DFT results

Crystal	Space group	Case	Theory	Calculated band gap [eV]
La3CoSn	Pm-3m, no. 221	biaxially strained by +1.6% in the (111) plane, cell otherwise fixed	OFR2	0.00
Ga3AlPAs3	Pmm2, no. 25	uniaxially strained by +0.75% along [010]	PBEsol	0.90
La3AlO	Pm-3m	-	LDA	0.00
AgPd5Al4	P4/mmm, no. 123	-	HSE06	0.00
WTi2Si6	C222, no. 21	in the unit cell of WMo2Si6	HSE06	0.00
TlSeO3F	P21/m	-	TASK	2.09
GaAl6BN8	P-4m2, no. 115	under biaxial strain of +1% in the (001) plane	M06-HF	9.84
Nb2Si	I4/mcm, no. 140	in the unit cell of Mo2Si	LDA	0.00
AgCuHgGeSe4	I-4	-	N12	0.00
MgHg3SSe2Te	Cm, no. 8	under biaxial strain of -2.4% in the (100) plane	PBEsol	0.00
TaMoVCrC2	P4mm, no. 99	+2% strain along [110], no Poisson relaxation	LDA+SOC	0.00
Ag2CdSnS4	I-42m, no. 121	-	PBEsol+D3(BJ)	0.16